DFT results

scheelite-type lead tungsten oxide, -0.5% axial strain in the [001] direction / DFT (LDA) / electron effective mass 0.92 electron masses
Ti2Pd4Ni2B (space group I4/mmm, #139) / DFT (PBEsol) / magnetic moment 0.3 μB per atom